Simulation summary

1. Ba3IrIn (space group P21/c, no. 14): DFT (r2SCAN) electric field gradient Vzz at In -11.5 ×10²¹ V/m², asymmetry parameter of the electric field gradient at In 0.66, In NQCC (absolute value) 215 MHz, highest zero-field quadrupole resonance frequency of the In nuclei 34.6 MHz
2. CsTl(SeH)2 (space group I4/m, no. 87): r2SCAN+rVV10 electric field gradient Vzz at H 1.56 ×10²¹ V/m², asymmetry parameter of the electric field gradient at H 0.01, H NQCC (absolute value) 0.108 MHz, highest zero-field quadrupole resonance frequency of the H nuclei 0.081 MHz, electric field gradient Vzz at Se 37.2 ×10²¹ V/m², asymmetry parameter of the electric field gradient at Se 0.03
3. Sr2Ca3Mg2 (space group Cmmm, no. 65): DFT (r2SCAN) electric field gradient Vzz at Sr -0.74 ×10²¹ V/m², asymmetry parameter of the electric field gradient at Sr 0.55, Sr NQCC (absolute value) 5.45 MHz, highest zero-field quadrupole resonance frequency of the Sr nuclei 0.886 MHz, electric field gradient Vzz at Mg 0.03 ×10²¹ V/m²
4. Zr2AgZn (space group P4/mmm, no. 123): DFT (r2SCAN) electric field gradient Vzz at Zr -0.12 ×10²¹ V/m², asymmetry parameter of the electric field gradient at Zr 0.00, Zr NQCC (absolute value) 0.522 MHz, highest zero-field quadrupole resonance frequency of the Zr nuclei 0.157 MHz, electric field gradient Vzz at Ag -4.19 ×10²¹ V/m², asymmetry parameter of the electric field gradient at Ag 0.00
5. Y12Ru6Bi (space group Im-3, no. 204): DFT (r2SCAN) electric field gradient Vzz at Y -7.02 ×10²¹ V/m², asymmetry parameter of the electric field gradient at Y 0.24, electric field gradient Vzz at Ru 12.2 ×10²¹ V/m², asymmetry parameter of the electric field gradient at Ru 0.51, Ru NQCC (absolute value) 136 MHz, highest zero-field quadrupole resonance frequency of the Ru nuclei 39.0 MHz
6. KAcO2 (space group R-3m, no. 166): DFT (r2SCAN) electric field gradient Vzz at K -1.14 ×10²¹ V/m², asymmetry parameter of the electric field gradient at K 0.00, K NQCC (absolute value) 1.67 MHz, highest zero-field quadrupole resonance frequency of the K nuclei 0.833 MHz, electric field gradient Vzz at Ac 41.4 ×10²¹ V/m², asymmetry parameter of the electric field gradient at Ac 0.00
7. cubic perovskite AgMgF3 (space group Pm-3m, no. 221): DFT (r2SCAN) electric field gradient Vzz at Ag 0.00 ×10²¹ V/m², electric field gradient Vzz at Mg 0.00 ×10²¹ V/m², electric field gradient Vzz at F 2.17 ×10²¹ V/m², asymmetry parameter of the electric field gradient at F 0.00
8. La3AuSiSe7 (space group P63): r2SCAN+rVV10 electric field gradient Vzz at La -6.91 ×10²¹ V/m², asymmetry parameter of the electric field gradient at La 0.79, La NQCC (absolute value) 34.4 MHz, highest zero-field quadrupole resonance frequency of the La nuclei 6.88 MHz, electric field gradient Vzz at Si -0.77 ×10²¹ V/m², asymmetry parameter of the electric field gradient at Si 0.00
9. Zn4FeSe5 (space group R3m, no. 160): DFT (r2SCAN) electric field gradient Vzz at Fe 15.9 ×10²¹ V/m², asymmetry parameter of the electric field gradient at Fe 0.03
10. LiAsF6 (space group R-3): DFT (r2SCAN) electric field gradient Vzz at Li -0.015 ×10²¹ V/m², asymmetry parameter of the electric field gradient at Li 0.00, Li NQCC (absolute value) 0.015 MHz, highest zero-field quadrupole resonance frequency of the Li nuclei 0.007 MHz, electric field gradient Vzz at As -0.25 ×10²¹ V/m², asymmetry parameter of the electric field gradient at As 0.00
11. Zr6MoIn5 (space group P2/m): DFT (r2SCAN) electric field gradient Vzz at Mo -1.93 ×10²¹ V/m², asymmetry parameter of the electric field gradient at Mo 0.03, Mo NQCC (absolute value) 1.03 MHz, highest zero-field quadrupole resonance frequency of the Mo nuclei 0.308 MHz
12. Zr4Nb2In3C3 (space group C2/c, no. 15): DFT (r2SCAN) electric field gradient Vzz at Nb 5.52 ×10²¹ V/m², asymmetry parameter of the electric field gradient at Nb 0.24, Nb NQCC (absolute value) 42.7 MHz, highest zero-field quadrupole resonance frequency of the Nb nuclei 7.09 MHz
13. CaCo2Ge2 (space group P4/nmm, no. 129): DFT (r2SCAN) electric field gradient Vzz at Ca 0.72 ×10²¹ V/m², asymmetry parameter of the electric field gradient at Ca 0.23, Ca NQCC (absolute value) 0.713 MHz, highest zero-field quadrupole resonance frequency of the Ca nuclei 0.152 MHz
14. BaAl2Se4 (space group I422): r2SCAN+rVV10 electric field gradient Vzz at Ba 5.05 ×10²¹ V/m², asymmetry parameter of the electric field gradient at Ba 0.00, Ba NQCC (absolute value) 28.8 MHz, highest zero-field quadrupole resonance frequency of the Ba nuclei 14.4 MHz, electric field gradient Vzz at Al -0.61 ×10²¹ V/m², asymmetry parameter of the electric field gradient at Al 0.59
15. BaV2F6 (space group P-31m, no. 162): r2SCAN+U electric field gradient Vzz at Ba -9.31 ×10²¹ V/m², asymmetry parameter of the electric field gradient at Ba 0.00, Ba NQCC (absolute value) 53.1 MHz, highest zero-field quadrupole resonance frequency of the Ba nuclei 26.6 MHz, electric field gradient Vzz at V 0.42 ×10²¹ V/m², asymmetry parameter of the electric field gradient at V 0.00
16. Pr4O4(AsO4)Br (space group P42/m): DFT (r2SCAN) electric field gradient Vzz at As 3.48 ×10²¹ V/m², asymmetry parameter of the electric field gradient at As 0.72, As NQCC (absolute value) 26.2 MHz, highest zero-field quadrupole resonance frequency of the As nuclei 14.2 MHz, electric field gradient Vzz at Br -9.38 ×10²¹ V/m², asymmetry parameter of the electric field gradient at Br 0.15